Compound	Symmetry	Case	Functional	Remark	Result
Zr₂Co₂Ni	Immm	-	vdW-DF3-opt2	-	D(E) averaged from about 0.2 eV below to about 0.2 eV above EF 1.150 states/eV per atom
NbPt₃	Pm3̄m	-	PET-OMat-S (machine-learned potential)	-	bulk modulus B 247 GPa
LaLuNb2O8	Cm	-	PBEsol	-	total (electronic + ionic) dielectric constant 54.6
Li₂CdCl₂Br₂	Cmmm	-	PBEsol	-	minimum optical phonon frequency ω_min at the Γ point (imaginary modes negative) 60.12 cm^-1; one-third of the trace of the high-frequency dielectric tensor 3.615; orientationally averaged refractive index in the long-wavelength limit 1.901
BaSrSeTe	R3m	-	PET-MAD-S 1.6 (machine-learned potential)	-	minimum optical phonon frequency ω_min at the Γ point (imaginary modes negative) 80.11 cm^-1
TaNbCu₃Al₃	P4mm	+3% (001) biaxial strain, out-of-plane dimension fixed	rev-vdW-DF2	-	D(E) averaged from about 0.2 eV below to about 0.2 eV above EF 0.543 states/eV per atom
HfVSe4	P2/m	-	HSE06+D3(BJ)	-	D(E) averaged from about 0.2 eV below to about 0.2 eV above EF 0.232 states/eV per atom; degree of spin polarisation around EF 42.47 %; Hill-averaged shear modulus GH 22.67 GPa; VRH Young's modulus 58.23 GPa; largest local spin magnetic moment μ_spin 1.647 Bohr magnetons; νH 0.284
CeTaSbO	P4/nmm	-	PBEsol	-	D(E) averaged from about 0.2 eV below to about 0.2 eV above EF 1.722 states/eV per atom; degree of spin polarisation around EF 87.29 %; Hill-averaged shear modulus GH 56.61 GPa; VRH Young's modulus 144.1 GPa; C11 170.3 GPa; C12 119.6 GPa
vacancy-ordered double perovskite cesium hexabromoplatinate(IV)	-	-	PBEsol	-	minimum optical phonon frequency ω_min at the Γ point (imaginary modes negative) 41.74 cm^-1
Mo₂CuAl₉	P312	-	HSE06	-	ΔHf -0.19 eV per atom
LiO8	Cm	at 6 GPa	r2SCAN	-	D(E) averaged from about 0.2 eV below to about 0.2 eV above EF 0.244 states/eV per atom
NiSn₂	I4/mcm	-	PET-OMat-S (machine-learned potential)	-	bulk modulus B 85 GPa
InAl3Sb4	P-43m	at 1 GPa	DD-PBE0	-	calculated smallest direct gap 1.293 eV
Al₂Ni₃As	R3̄m	-	HSE06	doubtful: the average over energy may be far from the value at the Fermi level itself, and can even change the other way	D(E) averaged from about 0.2 eV below to about 0.2 eV above EF 0.257 states/eV per atom
BiSbTe3	P2/m	-	MACE-MPA-0+D3(BJ) (machine-learned potential)	-	Hill-averaged shear modulus GH 18.01 GPa; VRH Young's modulus 46.68 GPa; maximum zone-centre vibrational frequency of the computational cell 167.6 cm^-1; energy relative to the composition-weighted average of Sb₂Te₃ and Bi₂Te₃ in their R3̄m forms 2.250 meV per atom; νH 0.296
Sc2MnIr2Sn	P-3m1	-	HSE06	-	volume 17.3 A^3/atom
Ba2LuVO6	Fm-3m	on the lattice of Ba2ScVO6	vdW-DF-C09	-	calculated electronic band gap 1.51 eV
Sr₂Cu	Fm3̄m	-	PBEsol	-	bulk modulus B 20 GPa
MgHg₂Zn₅Se₈	P3m1	-	r2SCAN	-	minimum optical phonon frequency ω_min at the Γ point (imaginary modes negative) 17.42 cm^-1; direction-averaged lattice contribution to the thermal conductivity at 300 K 2.102 W/m-K; basal-plane (⊥ c) lattice thermal conductivity at T = 300 K 2.724 W/m-K; lattice thermal conductivity parallel to c (300 K) 0.857 W/m-K; isotropic average of the lattice thermal conductivity tensor at 300 K in the absence of isotopic disorder 2.182 W/m-K
Ta₂MoCN₂	Pm	-	r2SCAN	-	volume 11.3 A^3/atom
Ta₇Mo	Cmmm	under biaxial strain of -0.8% in the (010) plane	EAM (force field)	-	volume 17.5 A^3/atom
ZrCu₂Ni₂Ga	Imm2	-	r2SCAN	-	D(E) averaged from about 0.2 eV below to about 0.2 eV above EF 0.693 states/eV per atom
RbMg₄As₃	P4/mmm	-	PBEsol	without LO-TO splitting	highest-frequency Γ mode without LO–TO splitting 309 cm^-1
ScB3N4	Pm	-	PBEsol	-	volume 8.1 A^3/atom